First-principles data

monoclinic Sr₄GeTeI₂ (P2/m, monoclinic), +1.5% [100] uniaxial strain | hybrid DFT (HSE06) | calculated min. direct gap 0.712 eV | E(ε) − E(0) 0.110 meV per atom | uniaxial tensile stress (negative in compression) 0.535 GPa
In5AlN6 (Pmm2) | hybrid DFT (HSE06) | calculated electronic band gap 0.93 eV
tetragonal IrNi (P4/mmm, tetragonal), at the lattice parameters of IrRh | r²SCAN+SOC | magnetic moment 0.80 μB/atom
CdHgZn3S5 (R3m) | PET-OMAD-S (machine-learned potential) (remark: doubtful: the k-mesh, or the interpolation on it, may be too coarse) | c-axis lattice thermal conductivity at room temperature 1.012 W m⁻¹ K⁻¹